| Formula | Space group | Theory | Result |
|---|---|---|---|
| Ho4Rh7Ge6 | Im-3m | r²SCAN | ⟨v_F²⟩^(1/2) 0.31 ×10⁶ m/s; ħω_ln 16 meV; coupling-weighted RMS phonon energy 18 meV; electron-phonon coupling constant λ times mean square phonon energy 120 meV²; energy below which phonons contribute 50% of the EPC constant λ 17 meV; highest phonon energy ħω_max 32 meV |
| In2IrBa | #63 | r²SCAN | ⟨v_F²⟩^(1/2) 0.55 ×10⁶ m/s; ħω_ln 8.9 meV; coupling-weighted RMS phonon energy 11 meV; electron-phonon coupling constant λ times mean square phonon energy 49 meV²; energy below which phonons contribute 50% of the EPC constant λ 9.2 meV; highest phonon energy ħω_max 20 meV |
| SnCuLa | #194 | r²SCAN | ⟨v_F²⟩^(1/2) 0.49 ×10⁶ m/s; density of states at the Fermi level for both spins 0.16 per eV per atom; λe-ph 0.11; transport EPC parameter 0.12; phonon energy at which the cumulative transport electron-phonon coupling reaches half its total 12 meV; energy below which phonons contribute half of the electrical resistivity at 77 K 11 meV |
| Ag4MgY5 | #123 | r²SCAN | ⟨v_F²⟩^(1/2) 0.48 ×10⁶ m/s; ħω_ln 9.7 meV; coupling-weighted RMS phonon energy 13 meV; electron-phonon coupling constant λ times mean square phonon energy 67 meV²; energy below which phonons contribute 50% of the EPC constant λ 9.2 meV; highest phonon energy ħω_max 29 meV |
| L21 InAg2Nd | - | r²SCAN | ⟨v_F²⟩^(1/2) 0.71 ×10⁶ m/s; ħω_ln 6.4 meV; coupling-weighted RMS phonon energy 9.1 meV; electron-phonon coupling constant λ times mean square phonon energy 37 meV²; energy below which phonons contribute 50% of the EPC constant λ 5.7 meV; highest phonon energy ħω_max 18 meV |
| RuScSi | #189 | r²SCAN | ⟨v_F²⟩^(1/2) 0.43 ×10⁶ m/s; ħω_ln 26 meV; coupling-weighted RMS phonon energy 30 meV; electron-phonon coupling constant λ times mean square phonon energy 310 meV²; energy below which phonons contribute 50% of the EPC constant λ 28 meV; highest phonon energy ħω_max 55 meV |
| Pd3Se4 | #227 | r²SCAN | ⟨v_F²⟩^(1/2) 0.37 ×10⁶ m/s; ħω_ln 11 meV; coupling-weighted RMS phonon energy 16 meV; electron-phonon coupling constant λ times mean square phonon energy 100 meV²; energy below which phonons contribute 50% of the EPC constant λ 13 meV; highest phonon energy ħω_max 30 meV |
| NiHoSi2 | #63 | r²SCAN | ⟨v_F²⟩^(1/2) 0.65 ×10⁶ m/s; ħω_ln 20 meV; coupling-weighted RMS phonon energy 26 meV; electron-phonon coupling constant λ times mean square phonon energy 270 meV²; energy below which phonons contribute 50% of the EPC constant λ 20 meV; highest phonon energy ħω_max 54 meV |
| Ni6Ca2P5 | #139 | r²SCAN | ⟨v_F²⟩^(1/2) 0.40 ×10⁶ m/s; ħω_ln 21 meV; coupling-weighted RMS phonon energy 26 meV; electron-phonon coupling constant λ times mean square phonon energy 230 meV²; energy below which phonons contribute 50% of the EPC constant λ 19 meV; highest phonon energy ħω_max 46 meV |
| NiAs-type PtBi | P63/mmc | r²SCAN | ⟨v_F²⟩^(1/2) 1.02 ×10⁶ m/s; ħω_ln 7.8 meV; coupling-weighted RMS phonon energy 9.2 meV; electron-phonon coupling constant λ times mean square phonon energy 44 meV²; energy below which phonons contribute 50% of the EPC constant λ 7.5 meV; highest phonon energy ħω_max 21 meV |
| RuLaGe3 | #107 | r²SCAN | ⟨v_F²⟩^(1/2) 0.55 ×10⁶ m/s; ħω_ln 15 meV; coupling-weighted RMS phonon energy 18 meV; electron-phonon coupling constant λ times mean square phonon energy 110 meV²; energy below which phonons contribute 50% of the EPC constant λ 15 meV; highest phonon energy ħω_max 36 meV |
| Zr7As4 | C2/m | PBEsol | ⟨v_F²⟩^(1/2) 0.21 ×10⁶ m/s; ħω_ln 16 meV; coupling-weighted RMS phonon energy 19 meV; electron-phonon coupling constant λ times mean square phonon energy 160 meV²; energy below which phonons contribute 50% of the EPC constant λ 17 meV; highest phonon energy ħω_max 36 meV |
| LiAg2Ge | Fm-3m | r²SCAN | ⟨v_F²⟩^(1/2) 1.08 ×10⁶ m/s; ħω_ln 7.8 meV; coupling-weighted RMS phonon energy 13 meV; electron-phonon coupling constant λ times mean square phonon energy 94 meV²; energy below which phonons contribute 50% of the EPC constant λ 7.5 meV; highest phonon energy ħω_max 39 meV |
| AlB2-type ScB2 | P6/mmm | r²SCAN | ⟨v_F²⟩^(1/2) 0.65 ×10⁶ m/s; ħω_ln 54 meV; coupling-weighted RMS phonon energy 61 meV; electron-phonon coupling constant λ times mean square phonon energy 1200 meV²; energy below which phonons contribute 50% of the EPC constant λ 60 meV; highest phonon energy ħω_max 99 meV |
| HfCuGe2 | P4/nmm | PBEsol + SOC | ⟨v_F²⟩^(1/2) 0.57 ×10⁶ m/s; ħω_ln 17 meV; coupling-weighted RMS phonon energy 19 meV; electron-phonon coupling constant λ times mean square phonon energy 150 meV²; energy below which phonons contribute 50% of the EPC constant λ 17 meV; highest phonon energy ħω_max 32 meV |
| RuThSi3 | #107 | PBEsol + SOC | ⟨v_F²⟩^(1/2) 0.47 ×10⁶ m/s; ħω_ln 20 meV; coupling-weighted RMS phonon energy 26 meV; electron-phonon coupling constant λ times mean square phonon energy 260 meV²; energy below which phonons contribute 50% of the EPC constant λ 19 meV; highest phonon energy ħω_max 53 meV |
| Al5Ag2 | #166 | r²SCAN | ⟨v_F²⟩^(1/2) 1.08 ×10⁶ m/s; ħω_ln 20 meV; coupling-weighted RMS phonon energy 26 meV; electron-phonon coupling constant λ times mean square phonon energy 280 meV²; energy below which phonons contribute 50% of the EPC constant λ 24 meV; highest phonon energy ħω_max 42 meV |
| PtSc2 | #62 | PBEsol + SOC | ⟨v_F²⟩^(1/2) 0.15 ×10⁶ m/s; ħω_ln 12 meV; coupling-weighted RMS phonon energy 18 meV; electron-phonon coupling constant λ times mean square phonon energy 150 meV²; energy below which phonons contribute 50% of the EPC constant λ 12 meV; highest phonon energy ħω_max 34 meV |
| MgAg4Zn4 | I4/mmm | r²SCAN | ⟨v_F²⟩^(1/2) 1.33 ×10⁶ m/s; ħω_ln 10 meV; coupling-weighted RMS phonon energy 14 meV; electron-phonon coupling constant λ times mean square phonon energy 70 meV²; energy below which phonons contribute 50% of the EPC constant λ 11 meV; highest phonon energy ħω_max 33 meV |
| PtLaGe2 | #63 | PBEsol + SOC | ⟨v_F²⟩^(1/2) 0.59 ×10⁶ m/s; ħω_ln 10 meV; coupling-weighted RMS phonon energy 13 meV; electron-phonon coupling constant λ times mean square phonon energy 87 meV²; energy below which phonons contribute 50% of the EPC constant λ 9.4 meV; highest phonon energy ħω_max 30 meV |
| In5Y3 | #63 | r²SCAN | ⟨v_F²⟩^(1/2) 0.47 ×10⁶ m/s; ħω_ln 10 meV; coupling-weighted RMS phonon energy 13 meV; electron-phonon coupling constant λ times mean square phonon energy 60 meV²; energy below which phonons contribute 50% of the EPC constant λ 11 meV; highest phonon energy ħω_max 22 meV |